formula & symmetry & system & theory & remark & result \\
\hline
RhIn2 & - & slab cut parallel to the (10-10) plane, approximately 13 Å thick, with Ga on the outermost In sites & hybrid DFT (HSE06) & - & calculated energy gap 0.00 eV \\
Y3VPd12 & P4/mmm & neutral palladium vacancy (site 5 of 5), 32-atom supercell, referenced to the pure elements & r2SCAN+SOC & doubtful: it includes the strain energy of another functional's geometry & E_form 1.75 eV \\